First-principles data

At the r2SCAN+rVV10 level, the reaction Si-H* + SiH4 → Si-SiH3* + H2 on Si(100)-(2×1), with one H on each dimer atom (1.18 nm² cell) shows a H-H distance at the transition state (a bond that the reaction forms) of 1.06 Å, a Si-Si distance at the transition state (a bond that the reaction forms) of 2.52 Å, a Si-H distance at the transition state (a bond that the reaction breaks, shorter of two) of 1.66 Å, a Si-H distance at the transition state (a bond that the reaction breaks, longer of two) of 1.83 Å and a lower bound on the transition state's imaginary frequency of 1143 cm-1.
At the RPBE ΔSCF on r2SCAN+rVV10 geometries level, a Se atom (bonded to 2 H, and to Co of the surface) of intact adsorbed H2Se on bare CoSi2(111), ending in a Si-Co-Si trilayer (coverage 0.91 per nm²) (remark: not checked against measurements; at best metastable, as a reacted form is lower) shows a core-level Se 3d5/2 binding-energy shift (relative to Se bonded to 2 H in gaseous H2Se, after adding the adsorbate-free surface's work function) of -1.29 eV.
At the rev-vdW-DF2//r2SCAN+rVV10 level, AlMe2Cl adsorbed on GaN(0001), with three Cl for every four top Ga atoms (coverage 0.95 × 10¹⁴ cm⁻², molecular state) (remark: not checked against measurements; the slab has an unscreened polarization field; counts from the monomer, though the vapour can be largely dimers; at best metastable, as a reacted form is lower in r2SCAN+rVV10; a bond of the surface opens) shows an adsorption energy (negative if bound) of -0.42 eV.
At the transition-state theory on rev-vdW-DF2//r2SCAN+rVV10 (no better than guessing on published processes) level, the initial uptake of tricarbonyl(trimethylenemethane)ruthenium after the inhibitor aniline (100 Pa; a full layer wherever it stays) on bare Ru(0001) versus amorphous Si3N4 with 4.3 F and 4.3 NH per nm² (10 Pa precursor partial pressure) (remark: this method missed its lab check on sticking probabilities; first steps on ideal surfaces, not a film's selectivity; one patch of a glass that a learned potential made; the limits are for a further step that takes 1 s or no time; the slab has a lower form; this approach missed its lab check on selectivity; uptake on Ru(0001) may be too high; uptake on fluorinated Si3N4 may be too low) shows a lower limit of log10 of the uptake rate on Ru(0001) over that on fluorinated Si3N4 (250 °C) of 13.3, a lower limit of log10 of the uptake rate on Ru(0001) over that on fluorinated Si3N4 (350 °C) of 11.9, a upper limit of log10 of the uptake rate on Ru(0001) over that on fluorinated Si3N4 (250 °C) of 16.2 and a upper limit of log10 of the uptake rate on Ru(0001) over that on fluorinated Si3N4 (350 °C) of 15.1.
At the r2SCAN+rVV10//rev-vdW-DF2 level, the reaction H2* → 2 H* on Al-terminated θ-CuAl2(001) precovered with 2.7 (Cp) per nm² (surface cell area 1.83 nm²) (remark: not checked against measurements) shows a reaction energy (each species adsorbed separately) of -0.24 eV.
At the optB88-vdW//rev-vdW-DF2 level, the RuCl(CO)₂* fragmentation step giving RuCl(CO)* + CO* on an Ru(0001) slab (remark: the same calculation in rev-vdW-DF2 missed its lab check) shows an activation barrier from the adsorbed reactant of 0.12 eV.
According to DFT-r2SCAN, an O atom (bonded to 3 In and 1 Ga; 2.75 Å from the defect) at an O vacancy (charge 0; the missing O was bonded to 3 In; nearest metals In at 1.8 Å, In at 1.8 Å, In at 2.1 Å, Ga at 3.6 Å and Zn at 3.7 Å) in amorphous In-Ga-Zn oxide (In:Ga:Zn = 3:1:2) (remark: such values missed their lab check; a learned potential made the glass) has a quadrupole coupling C_Q of ¹⁷O of -2.82 MHz and a field-gradient asymmetry η of 0.73.
According to DFT-r2SCAN, Ga-site Hf with added H close to the a-HfO₂/a-InGaZnO₄ interface (2.9 Å into the a-InGaZnO₄ from interface 1) (remark: one site in one model; not checked against measurements) has a binding energy (positive if bound) relative to interstitial H 5.8 Å into the amorphous InGaZnO4 (Fermi level at the VBM of amorphous InGaZnO4) of -0.51 eV, a binding energy (positive if bound) relative to interstitial H 5.8 Å into the amorphous InGaZnO4 (Fermi level at mid-gap of amorphous InGaZnO4) of -0.51 eV and a binding energy (positive if bound) relative to interstitial H 5.8 Å into the amorphous InGaZnO4 (Fermi level at the CBM of amorphous InGaZnO4) of -0.51 eV.
At the HSE06-D3(BJ)//r2SCAN+rVV10 level, the reaction MoCl5 → MoCl4* + Cl* at a full inhibitor layer of isopropanol (bound by iPrOH + OH* → C3H7O* + H2O; 3.6 per nm²), less one molecule per cell, on amorphous Al₂O₃ surface bearing 7.2 OH groups per nm² (1.11 nm² supercell) (remark: not checked against measurements; a product has no bond to the surface, and might desorb; a surface atom is drawn up, over an unknown barrier; one patch of a glass that a learned potential made; other bonds change too; the slab has a lower form) shows a reaction energy (from the separated reactants to the adsorbed products) of -2.15 eV.
At the DFT-r2SCAN level, La substituting for Al in amorphous Al₂O₃ sandwiched between Ru(0001) electrodes (2.8 Å from the outermost atomic plane of the electrode at interface 1, coordinated by 3 O and 2 Ru, 10.5×10¹³ cm⁻²) (remark: one site in one model; the defect moves or rebonds away from this site; includes another atom's leaving its site; another form of the defect shifts it differently; only its sign was checked against measurements) shows a shift of the electron barrier (positive if the effective work function rises) of -0.01 eV.
According to ωB97M-V/SMD//B3LYP-D4 with no outer waters and a literature proton hydration energy, the aqueous equilibrium [Zr(C3H2O4)(OH)2(H2O)3] ⇌ [Zr(C3H2O4)(OH)3(H2O)]⁻ + H2O + H⁺ (ligand, in any protonation state: malonate) (remark: this method missed its lab check; the method's mean absolute error on like measurements is 4.1 log units) has a pKa at 25 °C of 0.9 and a standard Gibbs energy of reaction at 25 °C of 5.2 kJ/mol.
At the DFT-PBEsol level, hydrogen atoms inserted at random interstitial positions in cubic RhAl intermetallic (space group No. 221) (2.8 defects per 100 lattice sites) shows a root-mean-square displacement of the atoms from their lattice sites of 0.05 Å, a largest principal strain against the perfect crystal at equal volume (in any cell, uncertain by up to 2 points) of 0.7 % and a mean number of Rh neighbors of an interstitial of 2.
At the CCSD(T)//PBE0-D3(BJ) level, the gas-phase reaction TeH(OtBu) → TeH(OH) + Me2C=CH2 (remark: not checked against measurements) shows a reaction enthalpy at 298 K of 68.0 kJ/mol.
At the DFT-HSE06 level, oxygen vacancy (V_O) in amorphous indium gallium zinc oxide with In:Ga:Zn = 5:1:3 (mean of 3 O sites, each with 3 In + 1 Zn nearest neighbours) (remark: a learned potential made the glass; not checked against measurements) shows a lowest single-hop barrier (charge +2, the vacancy moves) of 0.56 eV.
According to ωB97M-V//r2SCAN+rVV10, the reaction Hf-N-H* + BCl3 → Hf-N-BCl2* + HCl (next cycle's ligand exchange; following N-H* + HfCl4 → N-HfCl3* + HCl and then N-HfCl3* + NH3 → N-HfCl2(NH2)* + HCl and then N-HfCl2(NH2)* + NH3 → N-HfCl(NH2)2* + HCl and then N-HfCl(NH2)2* + NH3 → N-Hf(NH2)3* + HCl; the grafted Hf is bonded to one N and two NH2 of the surface) on beta-Si₃N₄ (0001) surface, 6.0 NH₂/nm² + 6.0 NH/nm² (1.50 nm² surface cell) (remark: not checked against measurements) has an adsorption energy before reaction (negative if bound) of -2.52 eV, a reaction energy (from the separated reactants to the separated products) of -1.78 eV, a reaction energy (from the separated reactants to the adsorbed products, before desorption) of -2.27 eV and a desorption energy of the gaseous product of 0.49 eV.
At the PBEsol + Boltzmann transport level, B2 PdAl (remark: the same calculation in r2SCAN missed its lab check) shows an electron mean free path at 295 K, as ρλ over the phonon-limited resistivity of 10.4 nm and a current-weighted electron mean free path at 295 K of 14.1 nm.
At the rev-vdW-DF2 on r2SCAN+rVV10 geometries level, lone nickel adatom on suspended monolayer 1H-WSe₂ with one oxygen dopant replacing an Se atom of the upper face (remark: not checked against measurements) shows a barrier to pass through the sheet from where it lands (from above) of 2.02 eV and a barrier to pass through the sheet from where it lands (from below) of 2.36 eV.
According to RPBE ΔSCF on r2SCAN+rVV10 geometries, an O atom (bonded to C, and to 2 Mo of the surface) of intact adsorbed acetone on Mo(110) with one threefold-site O atom per two top-layer Mo atoms (2×1 periodicity) (surface coverage 0.89 nm⁻²) has a core-level O 1s binding energy (from the Fermi level, calibrated to one measured line) of 532.53 eV.
According to HSE06 ΔSCF on r2SCAN geometries, a substitutional arsenic impurity at the silicon site (As_{Si}) in α-quartz SiO₂ (space group No. 154) (charge -1, atom: O with 1 Si at 1.61 Å and 1 As at 1.83 Å, 1.8 Å from the defect) (remark: such values missed their lab check) has a core-level O 1s binding-energy shift (relative to the perfect crystal) of -2.13 eV.
At the DFT (LDA) level, Hf₀.₅Zr₀.₅O₂ in the tetragonal P42/nmc phase with 12.5% cerium substitution on the cation sublattice (Hf₁₄Zr₁₄Ce₄O₆₄ SQS supercell, one configuration, matched to the polar phase's (001) plane at -2% biaxial strain, own lowest-energy orientation) (remark: the same calculation in r2SCAN+rVV10 missed its lab check) shows a mean static permittivity (at fixed strain) of 39.3, a static permittivity normal to the film (at fixed strain, with its fourfold axis along the film's normal) of 22.7, a lowest principal static permittivity (at fixed strain) of 22.7, a middle principal static permittivity (at fixed strain) of 43.4 and a highest principal static permittivity (at fixed strain) of 51.8.
At the LAK on r2SCAN geometries level, an O atom (bonded to 2 In, 1 Ga and 1 Zn; 3.82 Å from the defect) at interstitial H (charge -1; as a hydroxyl; nearest metals Ga at 2.5 Å, In at 2.6 Å, Zn at 2.8 Å, Zn at 2.9 Å and In at 3.1 Å) in amorphous InGaZnO₄ (remark: such values missed their lab check; a learned potential made the glass; it may ionize in a larger cell; metals trap two of the electrons, and in HSE06 such forms are almost never as stable as charge +1) shows a quadrupole coupling C_Q of ¹⁷O of -2.60 MHz.
At the harmonic transition-state theory on optB88-vdW//rev-vdW-DF2 level, the cleavage of the bond to Cl in SiClN(C(CH₃)(NCH(CH₃)₂))(CH(CH₃)₂)* yielding SiN(C(CH₃)(NCH(CH₃)₂))(CH(CH₃)₂)* and one Cl adatom on the Ni-terminated δ-Ni₂Si(100) slab (bulk axes b < a < c) (remark: the same calculation in rev-vdW-DF2 missed its lab check on barriers; the surface itself rearranges) shows a log10 of the backward rate constant in s⁻¹ (300 °C, per site at unit coverages) of 7.1.
According to r2SCAN with HSE06 band edges, a hydrogen interstitial (Hᵢ) in tetragonal GeSi₃ (space group No. 115) (ordered alloy, at the chemical-potential limit that minimizes the defect formation energy, μ_H = -0.71 eV referenced to the element) (remark: a lower state may be missing; not checked against measurements) has a formation energy with Fermi level at valence band top (charge +1) of 1.61 eV, a formation energy with Fermi level at valence band top (charge 0) of 2.50 eV, a formation energy with Fermi level at valence band top (charge -1) of 2.80 eV and a formation energy with Fermi level in mid gap of 2.07 eV.
According to BEEF-vdW on rescaled rev-vdW-DF2 geometries, the IrAl(110) slab with one O atom substituted at the Ir site 0.3 Å below its Al/Ir-terminated surface (O displaced from the lattice site after relaxation) (remark: the same calculation in rev-vdW-DF2 missed its lab check on pure metals; metastable, as the impurity lies lower away from the site) has a substitution energy (O taken from gaseous H2O minus H2, Ir returned to solid Ir) of 1.44 eV and a segregation energy (from the like site 4.4 Å deep, negative if this site is favored) of -1.13 eV.